Computed values

SOGGA run on NbSnAsO₆ [P312] (remark: without LO-TO splitting) finished: ω_max(Γ) = 744 1/cm
GGA-PBEsol run on GaAuLa₄ [P4/mmm] (remark: without LO-TO splitting) finished: ω_max(Γ) = 133 1/cm
SevenNet-l3i5 (machine-learned potential) run on Ir₇Fe [Fm-3m], 5 GPa (remark: not the ground state; without LO-TO splitting) finished: ω_max(Γ) = 194 1/cm
r²SCAN run on Ga₃Ag₂LiO₆ [C2/m] (remark: without LO-TO splitting) finished: ω_max(Γ) = 690 1/cm